Simulation summary

| crystal | symmetry | theory | result |
|---|---|---|---|
| NiPd3P2 | Ibam | DFT (r2SCAN) | width of the hyperbolic region 0.00 eV; interband ε_2 averaged over 800–2500 nm 30 |
| ordered MgI₀.₅Br₁.₅ | P3̄m1 | r²SCAN+rVV10 shifted to the HSE06 gap | refractive index at 589 nm (E ⊥ c) 1.94; n (E ∥ c, λ = 589 nm) 1.92 |
| La₅Si₂Sb | I4/mcm | DFT (r2SCAN) | La-5d N(E_F) per eV per La atom 0.81; La-4f N(E_F) per eV per La atom 0.076; Si-3p N(E_F) per eV per Si atom 0.15; Sb-5s N(E_F) per eV per Sb atom 0.022; Sb-5p N(E_F) per eV per Sb atom 0.12 |
| ZrMo₃ | P4/mmm | DFT (r2SCAN) | width of the hyperbolic region 0.00 eV; interband ε_2 averaged over 800–2500 nm 36 |
| Ni₃GeSe₂S₂ | C2 | DFT (r2SCAN) | calculated E_g 0.08 eV |
| LaPd₂Ga₃ | P6/mmm | DFT (r2SCAN) | imaginary part of the interband dielectric function at 0.5 eV 26; imaginary part of the interband dielectric function at 0.75 eV 13; imaginary part of the interband dielectric function at 1 eV 13; imaginary part of the interband dielectric function at 1.25 eV 19; imaginary part of the interband dielectric function at 1.5 eV 22; imaginary part of the interband dielectric function at 2 eV 14 |
| CrP₄ | C2/m | DFT (r2SCAN) | elastic constant C46 -20.5 GPa |
| BiTiS2 | R-3m | DFT (r2SCAN) | number of electrons in occupied 3p states per S atom 4.6; S 3p-band center vs. E_F (occupied states) -4.03 eV |